{"formula": "ordered Hf0.25Ti0.75N", "sg": "I4/mmm", "xc": "DFT-r2SCAN", "bulk elastic modulus [GPa]": 286}